Simulation summary

We ran r²SCAN+DMFT at 600 K with a fixed double counting, paramagnetic on YCoNi4 in F-43m, #216 (double counting: fixed, bands: r2scan, kelvin: 600) and found that its DMFT gap in the paramagnetic phase is 0.0 eV, its max. long-lived local moment m_z (DMFT, PM phase) is 1.70 μB and its max. local √⟨m_z²⟩ (DMFT) is 1.87 μB. When Co5AlSi2 in P4/mmm, #123 (double counting: fixed, bands: pbesol, kelvin: 600) is calculated with PBEsol+DMFT at 600 K with a fixed double counting, paramagnetic, the DMFT gap in the paramagnetic phase is 0.0 eV, the max. long-lived local moment m_z (DMFT, PM phase) is 1.50 μB and the max. local √⟨m_z²⟩ (DMFT) is 1.79 μB. When NiMoN2 in Amm2, #38 is calculated with r²SCAN+DMFT at 600 K with a fixed double counting, paramagnetic, the DMFT gap in the paramagnetic phase is 0.0 eV, the m*/m_band (DMFT) is 1.50, the DMFT Sommerfeld coefficient C_el/T per formula unit is 5.0 mJ/(mol K²), the max. local √⟨m_z²⟩ (DMFT) is 1.66 μB and the max. long-lived local moment m_z (DMFT, PM phase) is 0.23 μB. We ran r²SCAN+DMFT at 600 K with a fixed double counting, paramagnetic on Fe3Co4 in C2/m, #12 (double counting: fixed, kelvin: 600) and found that its DMFT gap in the paramagnetic phase is 0.0 eV, its max. long-lived local moment m_z (DMFT, PM phase) is 2.15 μB and its max. local √⟨m_z²⟩ (DMFT) is 2.53 μB. When VPdSi in Pnma (double counting: fixed, bands: pbesol, kelvin: 600) is calculated with PBEsol+DMFT at 600 K with a fixed double counting, paramagnetic, the DMFT gap in the paramagnetic phase is 0.0 eV, the m*/m_band (DMFT) is 2.06, the DMFT Sommerfeld coefficient C_el/T per formula unit is 13.7 mJ/(mol K²), the max. long-lived local moment m_z (DMFT, PM phase) is 1.07 μB and the max. local √⟨m_z²⟩ (DMFT) is 2.22 μB. We ran PBEsol+DMFT at 600 K with a fixed double counting, paramagnetic on La8Fe4Ti4As3N12S in P4mm, #99 (double counting: fixed, bands: pbesol, kelvin: 600) and found that its DMFT gap in the paramagnetic phase is 0.0 eV, its max. long-lived local moment m_z (DMFT, PM phase) is 2.02 μB and its max. local √⟨m_z²⟩ (DMFT) is 2.47 μB. When V9InSn2 in Cmcm, #63 is calculated with PBEsol+DMFT at 600 K with a fixed double counting, paramagnetic, the DMFT gap in the paramagnetic phase is 0.0 eV, the m*/m_band (DMFT) is 1.46, the DMFT Sommerfeld coefficient C_el/T per formula unit is 43.4 mJ/(mol K²), the max. local √⟨m_z²⟩ (DMFT) is 1.98 μB and the max. long-lived local moment m_z (DMFT, PM phase) is 0.43 μB. We ran r²SCAN+DMFT at 600 K with a fixed double counting, paramagnetic on Zr3Co2Pd2In2Sb in I-4m2, #119 (double counting: fixed, bands: r2scan, kelvin: 600) and found that its DMFT gap in the paramagnetic phase is 0.0 eV, its max. long-lived local moment m_z (DMFT, PM phase) is 1.06 μB and its max. local √⟨m_z²⟩ (DMFT) is 1.62 μB. When NiPd2 in I4/mmm, #139 (double counting: fixed, bands: pbesol, kelvin: 600) is calculated with PBEsol+DMFT at 600 K with a fixed double counting, paramagnetic, the DMFT gap in the paramagnetic phase is 0.0 eV, the m*/m_band (DMFT) is 1.90, the DMFT Sommerfeld coefficient C_el/T per formula unit is 33.9 mJ/(mol K²), the max. long-lived local moment m_z (DMFT, PM phase) is 0.60 μB and the max. local √⟨m_z²⟩ (DMFT) is 1.08 μB. We ran PBEsol+DMFT at 600 K, paramagnetic on MnHf2MoN2 in P4mm, #99 (double counting: following, bands: pbesol, kelvin: 600) and found that its DMFT gap in the paramagnetic phase is 0.0 eV, its m*/m_band (DMFT) is 1.25, its DMFT Sommerfeld coefficient C_el/T per formula unit is 6.9 mJ/(mol K²), its long-time μ_loc (DMFT) is 0.37 μB and its instantaneous local moment (DFT+DMFT) is 1.98 μB. We ran r²SCAN+DMFT at 600 K with a fixed double counting, paramagnetic on Mn2CuHg in Fm-3m, #225 (double counting: fixed, bands: r2scan, kelvin: 600) and found that its DMFT gap in the paramagnetic phase is 0.0 eV, its max. long-lived local moment m_z (DMFT, PM phase) is 3.60 μB and its max. local √⟨m_z²⟩ (DMFT) is 3.71 μB. When La3Mn2N6 in I4/mmm (double counting: following, bands: pbesol, kelvin: 600) is calculated with PBEsol+DMFT at 600 K, paramagnetic, the DMFT gap in the paramagnetic phase is 0.0 eV, the max. long-lived local moment m_z (DMFT, PM phase) is 2.14 μB and the max. local √⟨m_z²⟩ (DMFT) is 2.67 μB. We ran r²SCAN+DMFT at 600 K with a fixed double counting, paramagnetic on Y2Fe2C in R-3m (double counting: fixed, bands: r2scan, kelvin: 600) and found that its DMFT gap in the paramagnetic phase is 0.0 eV, its max. long-lived local moment m_z (DMFT, PM phase) is 0.74 μB and its max. local √⟨m_z²⟩ (DMFT) is 1.97 μB. When Fe3Co2Al3 in R3m, #160 is calculated with PBEsol+DMFT at 600 K with a fixed double counting, paramagnetic, the DMFT gap in the paramagnetic phase is 0.0 eV, the max. local √⟨m_z²⟩ (DMFT) is 2.63 μB and the max. long-lived local moment m_z (DMFT, PM phase) is 2.35 μB. When Fe2ZnGa3Ge2 in P21/c, #14 (double counting: fixed, kelvin: 600) is calculated with PBEsol+DMFT at 600 K with a fixed double counting, paramagnetic, the DMFT gap in the paramagnetic phase is 0.0 eV, the m*/m_band (DMFT) is 1.40, the DMFT Sommerfeld coefficient C_el/T per formula unit is 22.5 mJ/(mol K²), the max. long-lived local moment m_z (DMFT, PM phase) is 0.30 μB and the max. local √⟨m_z²⟩ (DMFT) is 1.67 μB. We ran r²SCAN+DMFT at 600 K, paramagnetic on Ni11Ir in P-3m1, #164 (double counting: following, bands: r2scan, kelvin: 600) and found that its DMFT gap in the paramagnetic phase is 0.0 eV, its max. long-lived local moment m_z (DMFT, PM phase) is 0.31 μB and its max. local √⟨m_z²⟩ (DMFT) is 1.02 μB. When CrNb11N6 in Cm, #8 (double counting: following, bands: pbesol, kelvin: 600) is calculated with PBEsol+DMFT at 600 K, paramagnetic, the DMFT gap in the paramagnetic phase is 0.0 eV, the m*/m_band (DMFT) is 1.50, the DMFT Sommerfeld coefficient C_el/T per formula unit is 30.8 mJ/(mol K²), the long-time μ_loc (DMFT) is 1.32 μB and the instantaneous local moment (DFT+DMFT) is 2.43 μB. When MgZrFe4 in F-43m, #216 (double counting: fixed, bands: r2scan, kelvin: 600) is calculated with r²SCAN+DMFT at 600 K with a fixed double counting, paramagnetic, the DMFT gap in the paramagnetic phase is 0.0 eV, the max. long-lived local moment m_z (DMFT, PM phase) is 0.82 μB and the max. local √⟨m_z²⟩ (DMFT) is 1.93 μB. We ran PBEsol+DMFT at 600 K with a fixed double counting, paramagnetic on HfVFeC in I4mm (double counting: fixed, bands: pbesol, kelvin: 600) and found that its DMFT gap in the paramagnetic phase is 0.0 eV, its m*/m_band (DMFT) is 1.87, its DMFT Sommerfeld coefficient C_el/T per formula unit is 20.7 mJ/(mol K²), its max. long-lived local moment m_z (DMFT, PM phase) is 0.77 μB and its max. local √⟨m_z²⟩ (DMFT) is 1.89 μB. We ran r²SCAN+DMFT at 600 K with a fixed double counting, paramagnetic on ZrNbMn3Ga in P-3m1, #164 (double counting: fixed, bands: r2scan, kelvin: 600) and found that its DMFT gap in the paramagnetic phase is 0.0 eV, its max. long-lived local moment m_z (DMFT, PM phase) is 1.11 μB and its max. local √⟨m_z²⟩ (DMFT) is 2.34 μB. When NbV2C in Cmcm is calculated with PBEsol+DMFT at 600 K with a fixed double counting, paramagnetic, the DMFT gap in the paramagnetic phase is 0.0 eV, the m*/m_band (DMFT) is 1.19, the DMFT Sommerfeld coefficient C_el/T per formula unit is 5.6 mJ/(mol K²), the instantaneous local moment (DFT+DMFT) is 1.79 μB and the long-time μ_loc (DMFT) is 0.12 μB. When Ti2Te3 in Pbcn, #60 (double counting: fixed, bands: pbesol, kelvin: 600) is calculated with PBEsol+DMFT at 600 K with a fixed double counting, paramagnetic, the DMFT gap in the paramagnetic phase is 0.0 eV, the m*/m_band (DMFT) is 1.66, the DMFT Sommerfeld coefficient C_el/T per formula unit is 28.2 mJ/(mol K²), the max. long-lived local moment m_z (DMFT, PM phase) is 0.59 μB and the max. local √⟨m_z²⟩ (DMFT) is 1.68 μB. We ran r²SCAN+DMFT at 600 K with a fixed double counting, paramagnetic on Mn3C in P6322, #182 (double counting: fixed, bands: r2scan, kelvin: 600) and found that its DMFT gap in the paramagnetic phase is 0.0 eV, its long-time μ_loc (DMFT) is 2.24 μB and its instantaneous local moment (DFT+DMFT) is 2.87 μB. We ran PBEsol+DMFT at 600 K, paramagnetic on cubic PbVO3 in Pm-3m, #221 (double counting: following, bands: pbesol, kelvin: 600) and found that its DMFT gap in the paramagnetic phase is 0.0 eV, its m*/m_band (DMFT) is 1.68, its DMFT Sommerfeld coefficient C_el/T per formula unit is 8.3 mJ/(mol K²), its max. long-lived local moment m_z (DMFT, PM phase) is 0.43 μB and its max. local √⟨m_z²⟩ (DMFT) is 1.59 μB.